Calculated properties

HSE run on wurtzite AlN with Y on 25% of the cation sites, with the dopants filling whole columns along c, stress-free, Al36Y12N48 cell (remark: not checked against measurements) finished: lattice constant a = 3.286 Å, lattice constant c = 5.101 Å
PBEsol with spin-orbit coupling run on monolayer SnTe in the SnS structure, biaxial strain ε = -2%, relaxation started from a polar configuration (remark: not checked against measurements; it has no polar well) finished: valence band maximum relative to the vacuum above (at 0.80 of the way from Γ to Y) = -3.689 eV, conduction band minimum relative to the vacuum above (at 0.80 of the way from Γ to X) = -3.395 eV
PBEsol ΔSCF on r2SCAN+rVV10 geometries run on amorphous Al2O3 with 7.2 F per nm², Cl atom (bonded to Zr; one of 3 alike) of intact adsorbed ZrCl4, coverage 0.90 per nm² (remark: not checked against measurements; one small patch, and a learned potential made the glass; the surface is metastable, as it has a lower form; a bond of the surface opens) finished: core-level Cl 2p3/2 binding-energy shift (relative to Cl bonded to Zr in gaseous ZrCl4) = -1.13 eV
PBE0-D3(BJ) run on gaseous Li(NMe2) finished: Li-N distance (centre to ligand) = 1.737 Å, intrinsic atomic orbital charge on the central Li = 0.90 e, Bader charge on the central Li = 0.90 e
ωB97M-V/SMD//B3LYP-D4 with 12 explicit outer waters run on aqueous half-reaction [RuOF5]⁻ + 2 H⁺ + 2 e⁻ ⇌ [RuF5(H2O)]⁻ (remark: the method's mean absolute error on like measurements is 0.19 V; a closed shell was kept, though an open one is lower) finished: standard reduction potential vs SHE = 2.17 V
rev-vdW-DF2 run on β-Si3N4(0001) functionalized with NH2 at 6.0/nm² and NH at 6.0/nm², band of the antisymmetric deformation of CH3 bonded to N (4 modes per cell) at the reacting site after the step N-H* + SiMe2(NMe2)2 → N-SiMe2(NMe2)* + HNMe2, cell covering 1.5 square nanometres (remark: not checked against measurements; the product may have lower forms) finished: infrared intensity (per cell, field normal to the surface) = 18 km/mol
r²SCAN run on amorphous InZnO_x (In/Zn = 2/1), O atom (bonded to 3 In and 1 Zn; 3.53 Å from the defect) at interstitial H (charge -1; as a hydroxyl; nearest metals In at 2.5 Å, In at 2.8 Å, In at 2.8 Å, In at 3.1 Å and In at 3.4 Å) (remark: such values missed their lab check; a learned potential made the glass; metals trap two of the electrons, and in HSE06 such forms are almost never as stable as charge +1; includes a lasting rearrangement of the glass; the sign means little, as η is near 1) finished: quadrupole coupling C_Q of ¹⁷O = 1.62 MHz, field-gradient asymmetry η = 0.99
r2SCAN+rVV10 run on N-substituted m-phase Hf0.5Zr0.5O2 (P21/c) with an anion-site N fraction of 3.12% and a compensating O-vacancy fraction of 1.56%, unstressed, disorder represented by a single Hf16Zr16O61N2 quasirandom cell finished: monoclinic angle = 99.4 degrees, volume per cation site = 34.78 Å³